Computed values

## clean Co(0001), reaction C6H17N2Si* + H2O → SiMe2(NMe2)2 + OH* at a full inhibitor layer of bis(dimethylamino)dimethylsilane (bound by SiMe2(NMe2)2 → SiC6H17N2* + ½ H2; 0.7 per nm²), 1.47 nm² surface unit cell, gas-phase pressure of 10 Pa
transition-state theory on rev-vdW-DF2//r2SCAN+rVV10 results
remark: r2SCAN+rVV10 missed its lab check on layers' densities and losses
k_B T² d ln k/dT for the reaction from the adsorbed state at 250 °C: 0.92 eV
base-10 logarithm of the unimolecular rate constant from the adsorbed state in s⁻¹ at 250 °C: 2.5
log10 of the reverse rate constant in s⁻¹ at 250 °C: -0.5
Arrhenius activation energy of the gaseous product's desorption step, 250 °C: 1.03 eV
common logarithm of k_des in s⁻¹ for the volatile product at 250 °C: 10.5
log10 of the reaction probability per impingement at T = 250 °C: -9.7

## low-density non-crystalline InGaZnO₄ (mass density 5.24 g/cm³), Ga atom (bonded to 4 O at 1.81 to 1.86 Å), pristine, quenched model 7
r2SCAN with semicore states results
remark: such values missed their lab check; a learned potential made the glass
gallium-71 quadrupolar coupling C_Q: 12.6 MHz